Task: estimate the r2SCAN meta-GGA result for Mn5Rh6Sb (Immm).
Answer: average partial charge on manganese by Bader partitioning 0.83 e, average partial charge on rhodium by Bader partitioning -0.78 e and average partial charge on antimony by Bader partitioning 0.53 e

Q: What does r2SCAN meta-GGA give for Ti5IrZn2 (I4/mmm)?
A: The E_f is -0.4 eV atom⁻¹.

Task: estimate the r2SCAN meta-GGA result for In2NSr4 (I41/amd).
Answer: bulk modulus K 37 GPa

Q: What does r2SCAN meta-GGA give for Cu4HfSc2Si4 (Immm)?
A: The mean atomic volume is 15 Å³/atom.

Task: estimate the r2SCAN+rVV10 result for Ge2La6Se3Si (C2/m).
Answer: resistivity–mean free path product along the worst axis 193 ×10⁻¹⁶ Ω m²

Task: estimate the r2SCAN meta-GGA result for TiCoPt2 (I4/mmm).
Answer: ωp 4.62 eV, root mean square (RMS) electron velocity on the Fermi surface 5.16 ×10⁵ m/s, interconnect figure of merit ρλ 13.1 ×10⁻¹⁶ Ω m², min. plasma freq. 4.12 eV, largest principal value of ωp 5.48 eV and product of bulk resistivity and mean free path (ρ0λ) along the optimal axis 8.92 ×10⁻¹⁶ Ω m²

Q: What does r2SCAN meta-GGA give for Mg2O4Si (I-42d)?
A: The electron DOS effective mass is 0.42 mₑ, the effective density of states at the conduction band edge at 300 K is 6.7e+18 cm^-3, the energy offset of the second conduction band from the first is 3.21 eV, the effective mass of a hole (m*h) is 5.5 mₑ, the mh* (DOS) is 14 mₑ and the effective valence band density of states (300 K) is 1.3e+21 cm^-3.

Task: estimate the r2SCAN meta-GGA result for BaCu3Zn (P21/m).
Answer: E_f -0.1 eV atom⁻¹

Q: What does r2SCAN meta-GGA give for Ag5PdSe5 (C2/m)?
A: The average partial charge on silver by Bader partitioning is 0.36 e, the average partial charge on palladium by Bader partitioning is 0.31 e and the average partial charge on selenium by Bader partitioning is -0.42 e.

Q: What does r2SCAN+rVV10 give for Te4TiY2 (C2/m)?
A: The shortest Ti–Te bond length is 2.87 Å and the shortest Y–Te bond length is 3.03 Å.

Task: estimate the r2SCAN meta-GGA result for AuMnPd6 (P4/mmm).
Answer: bulk modulus K 169 GPa

Task: estimate the r2SCAN meta-GGA result for Ag2Au6Zn3 (C2/m).
Answer: ⟨V_Bader⟩(Ag) 15.8 Å^3, ⟨V_Bader⟩(Au) 19.2 Å^3 and ⟨V_Bader⟩(Zn) 11.7 Å^3

Task: estimate the r2SCAN shifted to the HSE06 gap result for LaLi3Np2S6 (C2/m).
Answer: calculated absorption onset relative to the band gap 0.13 eV, photon energy at which the direct absorption coefficient reaches 10 μm⁻¹ 2.09 eV, direct absorption coefficient at 589 nm 10 per μm and ideal solar conversion efficiency of a 0.5 micron thick PV cell without phonon-assisted absorption 24.5 %

Task: estimate the r2SCAN meta-GGA result for B2Cr2V (P4/mbm).
Answer: shear modulus 213 GPa, tensile modulus 517 GPa, Poisson's ratio 0.21, density 6.44 g/cm³, bulk modulus 301 GPa and universal anisotropy index (5G_V/GR + KV/KR − 6) 0.02

Q: What does r2SCAN meta-GGA give for Ga3Rh9Si2Y3 (P-62m)?
A: The E_f is -0.9 eV atom⁻¹.

Task: estimate the r2SCAN+U result for Cu3Mn4O12Sr (Im-3).
Answer: slope of ln(magnetic moment) vs. ln(volume) 1.02 and bulk modulus 213 GPa

Task: estimate the r2SCAN meta-GGA result for Pd3RhSn4 (Pm).
Answer: Vzz at the Rh nucleus -2.55 ×10²¹ V/m² and Rh quadrupolar asymmetry parameter ηQ 0.71

Q: What does r2SCAN meta-GGA give for P5Pd12 (I4/m)?
A: The E_f is -0.4 eV atom⁻¹.

Q: What does r2SCAN shifted to the HSE06 gap give for F9Hg2PbRb3 (P-3m1)?
A: The photon energy at which the direct absorption coefficient reaches 1 μm⁻¹ is 3.95 eV, the calculated absorption onset relative to the band gap is 1.37 eV, the photon energy at which the direct absorption coefficient reaches 10 μm⁻¹ is 4.00 eV, the direct absorption coefficient at 589 nm is 0.00 per μm and the ideal solar conversion efficiency of a 0.5 micron thick PV cell without phonon-assisted absorption is 0.0 %.

Q: What does r2SCAN+rVV10 give for AgBi2CuSe4 (Pmn21)?
A: The electron DOS effective mass is 1.3 mₑ, the effective density of states at the conduction band edge at 300 K is 3.6e+19 cm^-3, the energy offset of the second conduction band from the first is 0.19 eV, the effective mass of a hole (m*h) is 0.63 mₑ, the mh* (DOS) is 1.1 mₑ and the effective valence band density of states (300 K) is 3e+19 cm^-3.

Q: What does r2SCAN meta-GGA give for Ti5Sn2Sb (Pbam)?
A: The electronic density of states at the Fermi level N(EF) is 0.61 per eV per atom.

Task: estimate the r2SCAN meta-GGA result for PdPt2Sc3 (P-3m1).
Answer: ⟨V_Bader⟩(Sc) 10.3 Å^3, ⟨V_Bader⟩(Pd) 22.4 Å^3 and ⟨V_Bader⟩(Pt) 26.6 Å^3

Q: What does r2SCAN shifted to the HSE06 gap+SOC give for As2HfO8Pb (C2/m)?
A: The photon energy at which the direct absorption coefficient reaches 1 μm⁻¹ is 5.18 eV, the calculated absorption onset relative to the band gap is 0.09 eV, the photon energy at which the direct absorption coefficient reaches 10 μm⁻¹ is 5.34 eV, the direct absorption coefficient at 589 nm is 0.00 per μm and the ideal solar conversion efficiency of a 0.5 micron thick PV cell without phonon-assisted absorption is 0.0 %.

Task: estimate the r2SCAN meta-GGA result for Ge3Ir2La3 (Cmcm).
Answer: resistivity–mean free path product along the worst axis 53.9 ×10⁻¹⁶ Ω m²